Q: What does r2SCAN meta-GGA give for rhombohedral LaAg8Al7O16 (lanthanum silver aluminum oxide) in R-3m, rhombohedral?
A: The E_f is -2.06 eV atom⁻¹.

Task: estimate the r2SCAN meta-GGA result for Sr3LaH9 in Pm-3m.
Answer: E_f -0.59 eV atom⁻¹

Task: estimate the r2SCAN+rVV10 result for tetragonal K9Hg5TlTe5 (potassium mercury thallium telluride) in P42/m, tetragonal.
Answer: E_f -0.83 eV atom⁻¹

Task: estimate the r2SCAN meta-GGA result for monoclinic Ga2In6Ag2As7Te3 in C2, monoclinic.
Answer: E_f -0.32 eV atom⁻¹